DFT results

Q: What does GGA-PBEsol give for potassium aluminum molybdate (KAlMo2O8) in P-3m1?
A: The lowest q = 0 optical phonon frequency ν_opt (minus sign if imaginary) is 39.32 1/cm, the relative permittivity εr (electronic contribution, averaged over directions) is 3.101, the direction-averaged n(0) is 1.761 and the optical birefringence (extraordinary minus ordinary) is -0.046.

Task: estimate the PET-OMAD-S+D3(BJ) (machine-learned potential) result for a sheet of Sb3GaSe4Te2 (+3% biaxial strain in its plane).
Answer: lowest q = 0 optical phonon frequency ν_opt (minus sign if imaginary) 21.98 1/cm

Task: estimate the PET-OMAD-S (machine-learned potential) result for CaBSnN in P4/nmm.
Answer: lowest q = 0 optical phonon frequency ν_opt (minus sign if imaginary) -99.65 1/cm

Q: What does PET-OMat-S (machine-learned potential) give for Ga2Fe9Si in I4/mmm?
A: The lowest q = 0 optical phonon frequency ν_opt (minus sign if imaginary) is 110.2 1/cm.

Q: What does PBE+D3(BJ) give for 2H-tungsten diselenide ((0001) plane strained biaxially by +2%, remaining dimensions unchanged)?
A: The lowest q = 0 optical phonon frequency ν_opt (minus sign if imaginary) is 24.01 1/cm.

Q: What does PET-MAD-S 1.6 (machine-learned potential) give for tin triphosphide (SnP3) in R-3m?
A: The lowest q = 0 optical phonon frequency ν_opt (minus sign if imaginary) is 76.39 1/cm.

Task: estimate the LDA result for Hg4Ni in Im-3m.
Answer: lowest q = 0 optical phonon frequency ν_opt (minus sign if imaginary) 37.96 1/cm

Task: estimate the PET-MAD-S 1.6 (machine-learned potential) result for zirconium silicate (ZrSiO4) in Cmmm.
Answer: lowest q = 0 optical phonon frequency ν_opt (minus sign if imaginary) 145.3 1/cm

Task: estimate the GFN1-xTB (tight binding) result for Sn3Ge4Si3 in Cm.
Answer: lowest q = 0 optical phonon frequency ν_opt (minus sign if imaginary) 26.57 1/cm

Q: What does MACE-MPA-0 (machine-learned potential) give for NbTeF2 in P4/mmm (+1.2% biaxial strain in the (001) plane)?
A: The lowest q = 0 optical phonon frequency ν_opt (minus sign if imaginary) is -145.7 1/cm.

Task: estimate the SevenNet-0 (machine-learned potential) result for Ir2PtNiSi4 in Pm.
Answer: lowest q = 0 optical phonon frequency ν_opt (minus sign if imaginary) 57.34 1/cm

Q: What does PET-OMat-S (machine-learned potential) give for WVO4 in P21/c?
A: The lowest q = 0 optical phonon frequency ν_opt (minus sign if imaginary) is 123.2 1/cm.

Task: estimate the GGA-PBEsol result for α-NiS in P63/mmc (+2.4% biaxial strain in the (11-20) plane).
Answer: lowest q = 0 optical phonon frequency ν_opt (minus sign if imaginary) 72.82 1/cm

Q: What does AM05 give for ZB indium arsenide (biaxially strained by +1% in the (110) plane)?
A: The lowest q = 0 optical phonon frequency ν_opt (minus sign if imaginary) is 204.7 1/cm.

Q: What does GGA-PBEsol give for cubic hafnium(IV) nitride?
A: The lowest q = 0 optical phonon frequency ν_opt (minus sign if imaginary) is 102.6 1/cm.

Q: What does RPBE give for SnSiO4 in Cmmm (biaxially strained by -1.2% in the (010) plane)?
A: The lowest q = 0 optical phonon frequency ν_opt (minus sign if imaginary) is 90.39 1/cm.

Q: What does GGA-PBEsol give for α-quartz silica (uniaxial [0001] strain of +2%, laterally clamped)?
A: The lowest q = 0 optical phonon frequency ν_opt (minus sign if imaginary) is 115.7 1/cm, the relative permittivity εr (electronic contribution, averaged over directions) is 2.456, the direction-averaged n(0) is 1.567 and the optical birefringence (extraordinary minus ordinary) is 0.016.
In the lab, unstrained SiO2 (quartz, P3121) shows a refractive index of 1.553 (at 589.3 nm, 293 K) and a size of the birefringence of 0.009 (approximate value). In the lab, unstrained SiO2 (α-quartz, P3121) shows an electronic permittivity of 2.4.

Q: What does PET-OMAD-S (machine-learned potential) give for In3As2Sb in Cm?
A: The lowest q = 0 optical phonon frequency ν_opt (minus sign if imaginary) is 30.57 1/cm.

Q: What does r²SCAN give for anti-CdCl2-type caesium oxide in R-3m (biaxially strained by -1.2% in the (0001) plane)?
A: The lowest q = 0 optical phonon frequency ν_opt (minus sign if imaginary) is 50.44 1/cm, the relative permittivity εr (electronic contribution, averaged over directions) is 4.092 and the direction-averaged n(0) is 2.023.

Task: estimate the MACE-MPA-0+D3(BJ) (machine-learned potential) result for Bi2GaLaO6 in R3.
Answer: lowest q = 0 optical phonon frequency ν_opt (minus sign if imaginary) 96.64 1/cm

Task: estimate the PET-MAD-S 1.6 (machine-learned potential) result for Heusler LuCu2In in Fm-3m (at 10 GPa).
Answer: lowest q = 0 optical phonon frequency ν_opt (minus sign if imaginary) 144.4 1/cm

Task: estimate the PET-OMat-S (machine-learned potential) result for AlB2-type zirconium diboride in P6/mmm (uniaxial [11-20] strain of +3.6%, laterally clamped).
Answer: lowest q = 0 optical phonon frequency ν_opt (minus sign if imaginary) 416.1 1/cm

Task: estimate the LDA result for zirconium diselenide (ZrSe2) in P-3m1 (in the unit cell of PtSe2).
Answer: lowest q = 0 optical phonon frequency ν_opt (minus sign if imaginary) 189.3 1/cm

Task: estimate the GGA-PBEsol result for cesium niobate (CsNbO3) in Amm2.
Answer: lowest q = 0 optical phonon frequency ν_opt (minus sign if imaginary) 101.1 1/cm, relative permittivity εr (electronic contribution, averaged over directions) 3.932 and direction-averaged n(0) 1.983

Task: estimate the MACE-MPA-0 (machine-learned potential) result for BiRbTe2 in P6_3/mmc.
Answer: lowest q = 0 optical phonon frequency ν_opt (minus sign if imaginary) 18.55 1/cm

Q: What does PET-OMAD-S (machine-learned potential) give for Bi2O2Se in I4/mmm (-4.5% uniaxial strain along [001], other dimensions held)?
A: The lowest q = 0 optical phonon frequency ν_opt (minus sign if imaginary) is 69.88 1/cm.

Task: estimate the CHGNet 0.3.0 (machine-learned potential) result for Zn4CdMgO6 in P3m1.
Answer: lowest q = 0 optical phonon frequency ν_opt (minus sign if imaginary) 37.78 1/cm

Task: estimate the GGA-PBEsol result for Na3PaF8 in I4/mmm (+2.4% uniaxial strain along [001], other dimensions held).
Answer: lowest q = 0 optical phonon frequency ν_opt (minus sign if imaginary) 36.07 1/cm, relative permittivity εr (electronic contribution, averaged over directions) 2.246, direction-averaged n(0) 1.499 and optical birefringence (extraordinary minus ordinary) -0.011

Task: estimate the SevenNet-l3i5+D3(BJ) (machine-learned potential) result for Lu2YNdO6 in R32.
Answer: lowest q = 0 optical phonon frequency ν_opt (minus sign if imaginary) -166.6 1/cm

Task: estimate the PET-OMat-S (machine-learned potential) result for YSc2N3 in Cmcm (-1.5% uniaxial strain along [010]).
Answer: lowest q = 0 optical phonon frequency ν_opt (minus sign if imaginary) 121.5 1/cm

Q: What does rev-vdW-DF2 give for MoWSe3Te in P3m1 (biaxially strained by +0.8% in the (0001) plane)?
A: The lowest q = 0 optical phonon frequency ν_opt (minus sign if imaginary) is 24.80 1/cm.

Q: What does MACE-MPA-0 (machine-learned potential) give for ZrTa2N3 in I4/mmm?
A: The lowest q = 0 optical phonon frequency ν_opt (minus sign if imaginary) is 85.13 1/cm.